Computed values

compound  space group  case  functional  result
Cu8Ge  I4/mmm  -  r2SCAN  cell parameter a 7.653 Å; unit-cell parameter c 3.638 Å; mass density 9.056 g/cc; mean NN distance 2.533 Å; average distance d_avg from Cu to the 12 nearest atoms 2.557 Å
Ba2IrNiO6  Fm-3m  -  HSE06  cell parameter a 8.035 Å; mass density 7.959 g/cc; mean NN distance 2.125 Å; average distance d_avg from Ba to the 12 nearest atoms 2.842 Å
Sc2GaAlN4  C2/m  at 2 GPa  r2SCAN  cell parameter a 10.01 Å; length of lattice vector b 3.071 Å; unit-cell parameter c 5.320 Å; mass density 5.007 g/cc; mean NN distance 2.121 Å; shortest Ga nearest-neighbour distance 2.138 Å
ordered ScZr0.5Ti0.5Ag4  I4/mmm  -  r2SCAN  cell parameter a 4.958 Å; unit-cell parameter c 17.82 Å; mass density 8.279 g/cc; mean NN distance 2.875 Å